Calculated properties

According to r2SCAN, monoclinic Sr2Ca (Cm) has a magnetic moment per atom of 0.00 Bohr magnetons per atom. At the r2SCAN level, the Mössbauer hyperfine parameters of 193Ir in orthorhombic SrIrPdAl5 (Imm2) shows an electric quadrupole splitting at the iridium nucleus of -0.46 mm/s, an electric field gradient Vzz at Ir of -2.71 ×10²¹ V/m² and an asymmetry parameter of the electric field gradient at Ir of 0.80. At the r2SCAN with HSE06 band edges level, interstitial H in Mg3ZnO4 (Cmmm) (in the growth that favours it most) shows a midgap formation energy of 1.74 eV. At the r2SCAN level, hexagonal zinc sulfide (P63mc) shows a Fröhlich coupling constant α for holes of 1.20, a hole-polaron binding energy Eb of 52 meV and a hole-polaron mass m_pol of 1.7 m_0. At the GW (G₀W₀@r2SCAN) level, wurtz-stannite Ag2CdSnS4 shows a calculated band gap Eg of 1.63 eV. According to r2SCAN with HSE06 band edges, the point defect C_Zr in monoclinic zirconia (P21/c) (in the growth that favours it most) (remark: further charges may be stable) has an energy of formation for net charge -2 with the electron chemical potential at the VBM of 10.57 eV, an energy of formation for net charge -3 with the electron chemical potential at the VBM of 15.23 eV and an energy of formation for net charge -4 with the electron chemical potential at the VBM of 20.80 eV. At the r2SCAN level, rhombohedral Y6IO12 (R-3) shows a n(Y 4d) per atom summed over filled states of 1.2, an occupied Y 4d band centre relative to the VBM of -3.76 eV, a n(I 5p) per atom summed over filled states of 1.8, an occupied I 5p band centre relative to the VBM of -7.41 eV, a n(O 2p) per atom summed over filled states of 4.9 and an occupied O 2p band centre relative to the VBM of -3.36 eV. According to r2SCAN + spin-orbit coupling, monoclinic La2TiVO6 (P21/c) has an orbital moment μL of V with magnetisation parallel to [1 0 −2] of -0.024 μB.